DFT results

compound & system & method & result \\
\hline
gaseous ZrCpMe3⁺ & doublet, cation of: (cyclopentadienyl)trimethylzirconium & ωB97X-D3(BJ) & Hirshfeld atomic charge of Zr 0.69 e; cyclopentadienyl Hirshfeld charge q(Cp) 0.22 e; min. Hirshfeld charge per Me ligand -0.11 e; most positive net charge on a single CH3 ligand from Hirshfeld population analysis 0.31 e; Hirshfeld spin density on Zr 0.14; Hirshfeld ρ_spin(Cp) 0.03 \\
gaseous ZrMe⁺ & triplet, cation of: methylzirconium & ωB97X-D3(BJ) & Hirshfeld atomic charge of Zr 1.02 e; total Hirshfeld charge of the methyl group -0.02 e; Hirshfeld spin density on Zr 1.96; sum of Hirshfeld atomic spin populations over the methyl ligand 0.04 \\